amorphous SiO2 with 4.1 Si-CH3 per nm², etch step (*O)3Si(CH3) + HF(g) + NH3(g) → (*O)2SiF(CH3) + *OH + NH3(g) (HF breaking the Si-O back bond, with NH3 as the proton's relay), at the Si that starts bonded to O at 1.61, O at 1.64, O at 1.66 and C at 1.84 Å, whose 1.66 Å bond breaks, 1.45 nm² cell
functional: HSE06-D3(BJ)//r²SCAN+rVV10 with a ωB97M-V cluster correction
remark: not checked against measurements; a better way to the gas may need less; may include the release of crowding strain; one patch of a glass that a learned potential made; one site of one small amorphous model
desorption energy of the gas-phase product: 0.70 eV